{"formula": "reaction Ru(Me-amd)(CO)* → Ru(Me-amd)* + CO* on Ru(10-11)", "case": "Me-amd: N,N'-dimethylacetamidinate", "xc": "r2SCAN+rVV10//rev-vdW-DF2", "remark": "this method puts whole depositions too far uphill; close to its periodic image, so may depend on the cell's size", "ΔEr (each adsorbed species calculated separately) [eV]": 0.09}